When a Si dangling bond (backed by two Si and one Ge, a centre of the Pb family) near the interface of SiO₂/Si₀.₅Ge₀.₅(001) interface with the Si₀.₅Ge₀.₅ strained to Si (0.9 Å into the Si0.5Ge0.5 from interface 1, total charge 0, reaction: Si-F + H2O → Si-OH + HF) is calculated with DFT-r2SCAN (remark: one path at one site in one model; the reactants have a lower arrangement; not checked against measurements), the initial-state energy relative to the isolated neutral passivated site and gas-phase H₂O is -0.04 eV.